Simulation summary

According to HSEsol, Ti2C in P-3m1 (remark: doubtful) has a mean Fermi velocity of 4.089 10⁵ m/s.
According to DFT-LDA, PdV in Pm-3m (remark: doubtful) has a mean Fermi velocity of 2.967 10⁵ m/s and a spin polarisation near the Fermi level of 33.59 %.
At the rMS-RPBEl level, AuPd2Zn in P4/mmm (remark: doubtful) shows a mean Fermi velocity of 4.815 10⁵ m/s.
According to r2SCAN meta-GGA, anti-CdI2-type Ta2C (-0.8% equibiaxial strain in (11-20)) (remark: doubtful) has a mean Fermi velocity of 4.623 10⁵ m/s.
At the r2SCAN meta-GGA level, Y2TeSe in R3m (uniaxial strain ε = -0.75% along [11-20]) (remark: doubtful) shows a mean Fermi velocity of 2.936 10⁵ m/s.
At the r2SCAN-L level, In2Te in P-3m1 (remark: doubtful) shows a mean Fermi velocity of 6.761 10⁵ m/s.
According to HSE06 hybrid DFT, Ir3In in Pm-3m (remark: doubtful) has a mean Fermi velocity of 4.080 10⁵ m/s.
According to HSE12s+SOC, Pt3Rh in Pm-3m (at 2 gigapascals) (remark: doubtful) has a mean Fermi velocity of 3.125 10⁵ m/s.
According to WC, TiIrCoAl in F-43m (at 4 GPa) has a mean Fermi velocity of 3.361 10⁵ m/s and a largest spin moment on one atom of 0.898 μB.
According to DFT-LDA, RhNiCuSn in F-43m (cell parameters taken from RhNiCuGa) has a mean Fermi velocity of 4.966 10⁵ m/s.
According to HSE06 hybrid DFT, LaCu in R-3m (remark: doubtful) has a mean Fermi velocity of 2.887 10⁵ m/s.
According to HSE12s, MoGeO2 in R-3m (-3% [11-20] uniaxial strain, lateral dimensions fixed) has a mean Fermi velocity of 7.054 10⁵ m/s and a uniaxial stress, positive in tension of -8.991 GPa.
According to r2SCAN+rVV10, BaIrNiCu in R3m (-0.8% equibiaxial strain in (0001)) (remark: doubtful) has a mean Fermi velocity of 3.253 10⁵ m/s.
At the r2SCAN+rVV10 level, HfPd in P4/nmm (remark: doubtful) shows a mean Fermi velocity of 2.758 10⁵ m/s.
At the WC level, RuAl3 in P-3m1 (remark: doubtful) shows a mean Fermi velocity of 5.545 10⁵ m/s.
At the DFT (PBEsol) level, LaTi3 in P-6m2 (remark: doubtful) shows a mean Fermi velocity of 2.256 10⁵ m/s.
At the rVV10 level, RhPt in P4/mmm (remark: doubtful) shows a mean Fermi velocity of 3.568 10⁵ m/s.
According to DFT-LDA, B2 PdCu in Pm-3m has a mean Fermi velocity of 3.044 10⁵ m/s.
At the HSE06 hybrid DFT level, TiZnIn2 in P4/mmm (cell parameters taken from ScZnIn2) (remark: doubtful) shows a mean Fermi velocity of 6.578 10⁵ m/s.
According to vdW-DF-cx, Pt2InGa in P4/mmm (remark: doubtful) has a mean Fermi velocity of 7.136 10⁵ m/s.
At the PBEsol+SOC level, SrScAg2 in P4/mmm shows a mean Fermi velocity of 3.899 10⁵ m/s.
According to N12-SX, Zn3Cd in Pm-3m (remark: doubtful) has a mean Fermi velocity of 14.79 10⁵ m/s.
According to v2-sregTM, W2CrFe in Fm-3m (cell parameters taken from Ta2CrFe) (remark: doubtful) has a mean Fermi velocity of 3.037 10⁵ m/s.
At the optB88-vdW level, CuAu-I-type MnPd (remark: not the ground state; doubtful) shows a mean Fermi velocity of 4.821 10⁵ m/s.